Calculated properties

MgO (magnesium oxide) in Fm$\bar{3}$m, pair made of substitutional Ti on the Mg site and an interstitial H atom ($\mathrm{Ti_{Mg}}$–$\mathrm{H_{i}}$), charge state +1
functional: r2SCAN meta-GGA
remark: such values missed their lab check, which had only other elements; the frozen core may make Mg's shifts 10 to 20% too large
initial-state contribution to the Mg 2p XPS binding-energy shift from the pristine crystal, averaged over 3 atoms 2.3 Å from the defect centre: 0.76 eV
initial-state contribution to the Mg 2p XPS binding-energy shift from the pristine crystal, averaged over 4 atoms 3.2 Å from the defect centre: 0.30 eV